Nb6PtAg [#200] was studied in mBEEF, where its formation enthalpy equals -0.17 eV per atom. Within MACE-MPA-0 (machine-learned potential), TaNi2Ag [#123] is found to have a V/N of 14.6 Å3/atom. B1 CdO was studied in vdW-DF3-opt2, where its density of states within about 0.4 eV of the Fermi energy equals 0.308 states/eV per atom. Within MACE-MPA-0 (machine-learned potential), HfZrTi2Ta4Ge4 [#38] is found to have a highest Γ-point phonon frequency of the simulation cell of 243.9 cm⁻¹. GaAl3N4 [Cm] (-1.5% biaxial strain in the (001) plane) was studied in PET-OMAD-S (machine-learned potential), where its V/N equals 10.5 Å3/atom. Within r²SCAN, PbHg3Se2Te2 [#8] is found to have a computed lowest direct band-gap energy E_dir of 0.385 eV. Within LAK, Tl2SBr2Cl4 [I4/mmm] (remark: doubtful: the cell and its end members may not have kept one structure) is found to have a Tl2SCl6–Tl2SBr6 mixing energy (Fm-3m endmembers as reference) of 1.971 meV/atom. Within r²SCAN+rVV10, InMnGaF6 [#149] (-3% biaxial strain in the (0001) plane) is found to have a largest single-site spin moment (m_max) of 4.404 μB, a total energy per atom referenced to zero strain of 7.811 meV/atom and an average in-plane stress (tensile positive) of -2.563 GPa. Al3P2As [#156] (+1.5% uniaxial strain along [1-100]) was studied in HSE06, where its computed lowest direct band-gap energy E_dir equals 3.128 eV. Within rSCAN, MgBe2ZnS4 [#111] (-1% biaxial strain in the (001) plane) is found to have a computed lowest direct band-gap energy E_dir of 3.588 eV. Within PBEsol, SrLi2SiTe4 [I222] (remark: without LO-TO splitting) is found to have a highest Γ-point phonon frequency of 351 cm⁻¹. Co3NiMn4 [Im-3m] was studied in r²SCAN, where its lattice parameter a equals 5.722 angstrom, its ρ_calc equals 8.069 g cm⁻³ and its average nearest-neighbor distance equals 2.478 angstrom.